Q: What does LAK on r²SCAN geometries give for an O atom (bonded to 2 In and 2 Zn; 3.55 Å from the defect) at an O vacancy holding two H (charge 0; as two H on metals; the missing O was bonded to 2 In and 2 Zn; nearest metals In at 2.0 Å, Zn at 2.0 Å, Zn at 2.2 Å, In at 2.7 Å and Ga at 3.3 Å) in amorphous InGaZnO4 (cooled at 3 K/ps) (remark: such values missed their lab check; a learned potential made the glass; the sign means little, as η is near 1)?
A: The ¹⁷O QCC (C_Q) is 3.16 MHz.

Q: What does LAK on r²SCAN geometries give for an O atom (bonded to 4 In at 2.15 to 2.29 Å) in amorphous mixed oxide of indium, gallium and zinc in the atomic proportions 10:1:1 (defect-free, quenched sample 5) (remark: such values missed their lab check; a learned potential made the glass)?
A: The ¹⁷O QCC (C_Q) is -2.48 MHz.

Q: What does r²SCAN give for an In atom (neighbours O at 2.04, 2.13, 2.24, 2.27 and 2.30 Å; H at 1.84 Å; nearest metal In at 3.18 Å; 1.84 Å from the defect) at interstitial H (charge -1; as H on metal; nearest metals In at 1.8 Å, In at 2.0 Å, Ga at 2.7 Å, In at 3.5 Å and In at 3.6 Å) in amorphous ternary oxide containing indium and gallium in a mole ratio of 2 to 1 (remark: not checked against measurements; a learned potential made the glass; usually not the lowest form at this charge; includes a lasting rearrangement of the glass; without the cell's charged background, about 0.2 eV higher per unit of positive charge; with the core hole its sign may differ)?
A: The In 1s binding energy shift without final-state effects, relative to the In average in the defect-free film is -0.06 eV and the In 1s binding energy shift in the initial-state approximation, relative to the same atom without the defect is -0.09 eV.

Task: estimate the RPBE on r²SCAN geometries result for one impact of a neutral 35 eV Ar atom on initially clean buckled-dimer Si(100)-p(2×2) with 13.5 F atoms added per nm² (incident along the normal, aimed at a point 0.1 Å from the highest Si atom, on a line that passes 1.30 Å from F 0.8 Å above the top and 1.50 Å from F 0.6 Å above the top, slab at 0 K, at the moment of the greatest force on the projectile) (remark: not checked against measurements; one trajectory, not a mean).
Answer: potential energy relative to the slab at rest and the projectile at infinity 18.66 eV